{"compound": "orthorhombic TlPSeS2", "space_group": "#71", "method": "G₀W₀@r2SCAN (with r2SCAN's spin-orbit coupling added)", "calculated least direct gap by G0W0 with spin-orbit coupling [eV]": 2.54, "calculated excess of the least direct gap over the band gap by G0W0 with spin-orbit coupling [eV]": 0.01}
{"compound": "rhombohedral GeSe", "space_group": "R3m", "method": "G₀W₀@r2SCAN (with r2SCAN's spin-orbit coupling added)", "calculated least direct gap by G0W0 with spin-orbit coupling [eV]": 0.82, "calculated excess of the least direct gap over the band gap by G0W0 with spin-orbit coupling [eV]": 0.23}